diamond cubic elemental silicon(111) slab, H-passivated thin film, t = 6.3 Å
functional: HSEsol
calculated band gap: 2.04 eV
observed: bulk Si (adamantine, Fd-3m): band gap = 1.12 eV (300 K)

ordered Cs$_{0.25}$Rb$_{0.75}$O [No. 5]
functional: RPBE
hole mass (harmonic mean over directions): 3.314 m_e
highest zone-centre vibration of the computed cell: 741.1 cm⁻¹
energy of mixing from CsO and RbO in the Immm structure: 3.769 meV/atom

HfZr2N3 [P-3m1], Ta substituting for Zr, 25% Ta
functional: DFT (PBE)
density of states within about 0.4 eV of the Fermi level: 0.326 states/eV per atom

B20 nickel monosilicide(001) slab [No. 198], 8.9 Å slab
functional: DFT (PBEsol)
work function: 4.80 eV
observed: NiSi (Pnma): work function = 4.84 eV

marcasite-type chromium diantimonide(001) slab, 6.3 Å slab
functional: MACE-MPA-0 (machine-learned potential)
remark: not the ground state
surface energy: 0.68 J/m²

RbCsTeBr$_{6}$ [No. 216], neutral Te vacancy, calculated in a cell of 36 atoms
functional: DFT (PBE)
mean outward shift of the defect site's first shell of neighbours: -0.357 Å
largest shift of a host atom: 3.164 Å

ordered Sn$_{0.5}$Ge$_{0.5}$SSe [No. 6], freestanding sheet, 2 monolayers
functional: r2SCAN meta-GGA
remark: doubtful
electron affinity: 5.97 eV

TaWMoP3 [Amm2], C substituting for P (next to 4 Mo and 2 W), 16.7% C
functional: r2SCAN meta-GGA
density of states within about 0.4 eV of the Fermi level: 0.363 states/eV per atom